SiO$_{2}$ (amorphous, OH surface density 4.1/nm²), etch step (*O)3SiF + HBr(g) → (*O)2SiBrF + *OH (HBr breaking the Si-O back bond), cleavage of the 1.63 Å bond of the Si initially coordinated by F at 1.58 Å and O at 1.60, 1.61 and 1.63 Å, cell area 1.45 nm² / RPBE//r²SCAN+rVV10 (remark: not checked against measurements; one patch of a glass that a learned potential made; one site of one small amorphous model; the reference surface relaxed to a lower form; the surface is metastable, as it has a lower form) / ΔE$_{ads}$ prior to reaction (< 0 when bound): 0.21 eV / E(product) − E(separated reactants): -0.53 eV / reaction energy at the most favourable site found (product relative to separated reactants): -0.69 eV
(110)-oriented germanium in which every top surface atom carries one H atom, etch step (*Ge)(*GeH)2Ge• + Cl2(g) → (*Ge)(*GeH)2GeCl + Cl(g) (the dangling bond taking Cl from Cl2), 1.36 nm² surface cell / r²SCAN+rVV10 (remark: not checked against measurements; without the halogen atom's spin-orbit coupling) / ΔE$_{ads}$ prior to reaction (< 0 when bound): -0.26 eV
bare Si(111), with adatoms and rest atoms (2×2), etch step COF2(g) → COF (on 1 Si) + F (on 1 Si) (COF2 breaking its C-F bond), 1.54 nm² cell / r²SCAN+rVV10 (remark: not checked against measurements) / ΔE$_{ads}$ before reaction (negative if bound): -0.27 eV / E(product) − E(separated reactants): -3.38 eV
α-Al$_{2}$O$_{3}$(0001) hydroxylated to 15.3 bridging OH/nm², reaction O-GaEt2* + H2O → O-GaEt(OH)* + C2H6 (co-reactant's ligand exchange; following O-H* + GaEt3 → O-GaEt2* + C2H6; the grafted Ga is bonded to one O and one OH of the surface), 1.37 nm² supercell / HSE06-D3(BJ)//r²SCAN+rVV10 (remark: not checked against measurements; includes a rearrangement of the surface) / ΔE$_{ads}$ of the pre-reaction complex (negative when bound): -0.59 eV